{"compound": "ZrTi5C6", "space_group": "P4/mmm", "system": "B substitutional on C (B_{C}) (site 3 of 4), substituted fraction x = 1/24", "method": "MGGAC", "near-Fermi-level density of states (DOS, window half-width ≈ 0.4 eV) [states/eV per atom]": 0.143}
{"compound": "CaZnSbH", "space_group": "R3m", "method": "r2SCAN", "unit-cell parameter a [angstrom]": 4.325, "lattice parameter c [angstrom]": 15.79}
{"compound": "Mg2Cd2SeTe3", "space_group": "Amm2", "method": "PET-OMAD-S+D3(BJ) (machine-learned potential)", "cell volume per atom [Å³/atom]": 30.8}
{"compound": "Sr3MgIn2", "space_group": "P2/m", "method": "MVS", "near-Fermi-level density of states (DOS, window half-width ≈ 0.4 eV) [states/eV per atom]": 0.577}
{"compound": "SrCa5Ir2O12", "space_group": "P1", "method": "r2SCAN", "ΔHf [eV per atom]": -2.35}
{"compound": "Fe2PtNi", "space_group": "I-4m2", "method": "r2SCAN", "remark": "doubtful: it includes the strain energy of another functional's geometry", "ΔHf [eV per atom]": -0.19}
{"compound": "SrAu2Al2", "space_group": "P4/nmm", "system": "(100) surface, 4.4 Å film", "method": "PBEsol", "remark": "doubtful", "near-Fermi-level density of states (DOS, window half-width ≈ 0.2 eV) [states/eV per atom]": 0.534}
{"compound": "YbPt3(1 1 1) surface", "space_group": "Pm-3m", "system": "film thickness 4.7 Å", "method": "r2SCAN", "γ_surf [J/m2]": 1.46}
{"compound": "V3Te", "space_group": "Pm-3n", "method": "PBEsol", "cell volume per atom [Å³/atom]": 14.3}
{"compound": "Mo2RuTe4(0 0 1) surface", "space_group": "P-1", "system": "film thickness 14.1 Å", "method": "r2SCAN", "ionization energy [eV]": 4.94}
{"compound": "Sn4Ge2PbSi", "space_group": "Cm", "method": "LDA", "near-Fermi-level density of states (DOS, window half-width ≈ 0.4 eV) [states/eV per atom]": 0.108}
{"compound": "GdCuGa3", "space_group": "I4mm", "method": "mBEEF", "magnetic moment per atom [Bohr magnetons per atom]": 1.43}